compound & symmetry & case & theory & remark & result & experiment \\
\hline
rhombohedral ZnAlSbTe & #160 & - & HSE06+D3 & - & theoretical E$_g$ (direct) 2.16 eV; theoretical density 5.10 g/cm³; E$_{hull}$ (compound itself excluded from the hull) 11 meV atom⁻¹ & - \\
PtSnSe & P213 & - & Boltzmann equation in r²SCAN+rVV10 & - & off-diagonal fraction κ$_{OD}$/κ$_L$ at room temperature (BTE, r2SCAN) 0.75 %; ratio of largest to smallest principal lattice thermal conductivity at room temperature from the phonon Boltzmann equation at the r²SCAN level 1.00; minimum principal component of κ$_{ph}$(300 K) from the BTE at the r²SCAN level 11.99 W/m·K; r2SCAN Boltzmann-equation mean phonon linewidth relative to frequency at room temperature 0.39 %; κ$_l$,avg (300 K, phonon BTE, r2SCAN) 11.99 W/m·K; orientationally averaged lattice contribution to the thermal conductivity for a crystallite size of 20 nm at room temperature (vdW-corrected r2SCAN) 2.453 W/m·K & - \\
cubic Ni$_2$TiAl & #225 & - & DFT (r2SCAN) & - & theoretical density 6.39 g/cm³; E$_{hull}$ (compound itself excluded from the hull) -53 meV atom⁻¹; cohesive energy (E$_{coh}$) 5.03 eV per atom; density of states at the Fermi energy 0.83 per eV per atom & density 6.38 g/cm³ (DO3) \\
orthorhombic V$_2$SiO$_5$ & #70 & - & Boltzmann equation in r²SCAN+U & - & r2SCAN+U average phonon linewidth-to-frequency ratio at room temperature 1.4 % & - \\
orthorhombic La$_3$Cu$_2$Sn$_7$ & #65 & - & Meep, on r²SCAN & - & wire-grid extinction ratio (ER) at λ = 193 nm 12.1 dB; wire-grid transmittance T at λ = 193 nm 29 % & - \\
hexagonal RaGa$_2$O$_4$ & #173 & - & DFT (r2SCAN) & - & K$_0$ 81 GPa & - \\
monoclinic Ge$_2$TeSe & #6 & (1 1 0)-oriented surface & r²SCAN+rVV10 & - & γ$_{surf}$ 0.32 J/m2 & - \\
monoclinic ScGaO$_3$ & #12 & temperature: 300 & Boltzmann equation in the hybrid HSE06 & - & average lattice thermal conductivity at room temperature (HSE06) 22.85 W/m·K; phonon thermal conductivity κ$_{ph}$ in the direction where it is lowest, from the Boltzmann equation with HSE06 at room temperature 15.76 W/m·K; κ$_L$ anisotropy (max/min) at room temperature from the HSE06 phonon BTE 2.14; mode-averaged phonon linewidth normalized by frequency at room temperature with the HSE06 hybrid functional 1.0 %; fractional contribution of the wave-like channel to κ$_{ph}$ at room temperature (BTE, HSE06 force constants) 1.34 % & - \\
monoclinic Bi$_4$Al$_7$CrO$_{18}$ & #3 & - & r²SCAN with the gap of HSE06, with independent particles & - & k (film, λ = 248 nm) 0.03; film n at 248 nm 2.26 & - \\
trigonal DyTh$_3$Pd$_{12}$ & #164 & - & DFT (r2SCAN) & - & theoretical density 12.26 g/cm³; E$_{hull}$ (compound itself excluded from the hull) -7 meV atom⁻¹; density of states at the Fermi energy 0.14 per eV per atom & - \\
ZrNi2Zn3 & P6/mmm & - & r²SCAN+rVV10 & - & shear modulus G 70 GPa; modulus of elasticity in tension 182 GPa & - \\
monoclinic Ti$_3$SnO$_8$ & #10 & - & r²SCANh & - & theoretical E$_g$ (direct) 3.17 eV; theoretical band gap with SOC 3.17 eV; theoretical density 5.04 g/cm³; E$_{hull}$ (compound itself excluded from the hull) 27 meV atom⁻¹ & - \\
monoclinic KPd$_2$Pb$_2$ & #12 & (1 0 0)-oriented surface & DFT (r2SCAN) & - & work function Φ 2.26 eV & - \\
Ba2SnSi2O8 & P4bm & - & r²SCAN+U & - & ΔH$_f$ -2.96 eV per atom & - \\
AgZnGaS3 & Cm & - & strained cells' levels (r²SCAN, without spin-orbit coupling) & - & deformation potential E$_{def}$ of the valence band 2.2 eV & - \\
pyrochlore Nd$_2$Pt$_2$O$_7$ & - & - & hybrid DFT (HSE06) & 4f levels left out & theoretical E$_g$ (direct) 3.14 eV & - \\